Computed values

We ran r2SCAN meta-GGA on the point defect Co_Pt (site 5 of 6) in Pt6Pd4Si5 (C2, no. 5) (site fraction 1/12) and found that its substitution energy is 0.9 eV. We ran r2SCAN+D3(BJ) on the point defect Si_N in NaTaN2 (I-42d, no. 122) (site fraction 1/16) and found that its substitution energy is 5.0 eV. When the point defect Br_Te (site 3 of 3) in ZrTe3 (zirconium tritelluride) (P21/m, no. 11) (site fraction 1/24) is calculated with DFT-LDA, the substitution energy is -1.0 eV. We ran r2SCAN meta-GGA on the point defect Hf_Sc (14-fold site) in Sc3VRu4 (P4/mmm, no. 123) (site fraction 1/12) and found that its substitution energy is -0.6 eV. When the point defect Pb_Al (site 2 of 3) in In3Al3P5Sb (P3m1, no. 156) (site fraction 1/12) is calculated with DFT-LDA (remark: doubtful: it includes the strain energy of another functional's geometry), the substitution energy is 1.7 eV. When V substituting for Cr in C40 CrSi2 (P6222) (1 in 9) is calculated with DFT (PBEsol), the substitution energy is -0.3 eV. We ran r2SCAN meta-GGA on In substituting for Mg in MgYAu2 (P63/mmc) (1 in 8) and found that its substitution energy is 0.1 eV. When the point defect Mg_Al (site 2 of 2) in SrAl2Te4 (P4/nbm, no. 125) (site fraction 1/8) is calculated with HSE06 hybrid DFT (remark: doubtful: it includes the strain energy of another functional's geometry), the substitution energy is 0.6 eV. When Cr substituting for Re (next to 3 Re, 1 S, 3 Se and 2 Te) in Re2SSe2Te (P-1) (1 in 12) is calculated with MS1 (remark: doubtful: it includes the strain energy of another functional's geometry), the substitution energy is -0.1 eV. We ran PET-OMat-S (machine-learned potential) on the point defect Y_Ba in Ba2LaRuO6 (R-3, no. 148) (site fraction 1/6) (remark: not the ground state) and found that its substitution energy is -1.2 eV. When the point defect Ga_B in V5BGe3 (P63/mcm, no. 193) (site fraction 1/4) is calculated with DFT-LDA (remark: doubtful: it includes the strain energy of another functional's geometry), the substitution energy is 2.0 eV. We ran SCAN+rVV10 on the point defect Te_P (9-fold site) in TiIrP (P31m, no. 157) (site fraction 1/9) and found that its substitution energy is 2.8 eV. We ran r2SCAN meta-GGA on the point defect Mo_Sc in LaSc2O4 (I41/amd, no. 141) (site fraction 1/8) and found that its substitution energy is 3.8 eV. We ran DFT (PBEsol) on Ag substituting for Pt (next to 3 Ca, 3 In, 1 La and 4 Pt) in CaLaPt4In2 (P-6m2) (1 in 16) (remark: doubtful) and found that its substitution energy is 0.8 eV. We ran DFT-LDA on the point defect Ni_Pt in a sheet of PtPdTe3S (site fraction 1/4) and found that its substitution energy is 0.4 eV. We ran r2SCAN+rVV10 on the point defect Cr_Al in B3 aluminium antimonide (site fraction 1/16) (remark: doubtful) and found that its substitution energy is 1.8 eV. When Pt substituting for Zr in ZrGeO4 (I41/a) (1 in 4) is calculated with AM05 (remark: doubtful: it includes the strain energy of another functional's geometry), the substitution energy is 11.1 eV. We ran MACE-MPA-0 (machine-learned potential) on the point defect Se_S in Ti5S4 (I4/m, no. 87) (site fraction 1/12) and found that its substitution energy is 0.6 eV. When the point defect Sc_Hf (6-fold site) in Hf2Rh (Fd-3m, no. 227) (site fraction 1/16) is calculated with HSE06 hybrid DFT, the substitution energy is 0.1 eV. We ran HSE06 hybrid DFT on Mn substituting for Zr in ScZr2Al (P4/mmm) (1 in 16) (remark: doubtful: it includes the strain energy of another functional's geometry) and found that its substitution energy is 0.1 eV. When Co substituting for Rh (14-fold site) in Sc2FeRh5B2 (P4/mbm) (1 in 20) is calculated with r2SCAN meta-GGA (remark: doubtful: it includes the strain energy of another functional's geometry), the substitution energy is 0.8 eV. We ran SevenNet-l3i5 (machine-learned potential) on In substituting for Zn in ZnCdTe2 (R3m) (1 in 7) and found that its substitution energy is 0.2 eV. When C substituting for N in Ga5NPAs3 (Imm2) (1 in 5) is calculated with DFT (PBEsol), the substitution energy is 2.0 eV. We ran r2SCAN meta-GGA on the point defect In_V in Rb2VCl5Br (I4mm, no. 107) (site fraction 1/4) (remark: doubtful: the run may have ended in a false, metastable or unconverged electronic or spin state) and found that its substitution energy is 1.2 eV. We ran HSE06 hybrid DFT on the point defect Cu_Au in Sr2Au2Bi (P4/mbm, no. 127) (site fraction 1/12) (remark: doubtful: it includes the strain energy of another functional's geometry) and found that its substitution energy is 0.9 eV. When the point defect Ag_Al in vanadium aluminium carbide MAX phase (site fraction 1/8) is calculated with HSE06 hybrid DFT (remark: doubtful: it includes the strain energy of another functional's geometry), the substitution energy is 1.6 eV. We ran DFT (PBEsol) on substitutional vanadium on the titanium site in Cr3Si-type Ti3Pt (site fraction 1/24) and found that its substitution energy is 0.2 eV. When the point defect I_S in ZrSn2S6 (P-31m, no. 162) (site fraction 1/18) is calculated with HSE06+D3(BJ) (remark: doubtful: it includes the strain energy of another functional's geometry), the substitution energy is 0.2 eV. We ran HSE06 hybrid DFT on Zn substituting for V in InVO4 (Cmcm) (1 in 6) and found that its substitution energy is 10.4 eV. We ran HSE06 hybrid DFT on the point defect Pd_Pt (site 3 of 4) in HfPt9Zn2 (P4/mmm, no. 123) (site fraction 1/18) and found that its substitution energy is 0.1 eV. We ran r2SCAN+rVV10 on the point defect Pb_Na (site 2 of 2) in Na3Sn2F6Cl (R-3c, no. 167) (site fraction 1/6) (remark: doubtful: it includes the strain energy of another functional's geometry) and found that its substitution energy is 3.5 eV. We ran vdW-DF-cx on the point defect Sr_Na (site 2 of 2) in Na2LiScCl6 (R3, no. 146) (site fraction 1/6) (remark: doubtful: it includes the strain energy of another functional's geometry) and found that its substitution energy is -0.6 eV.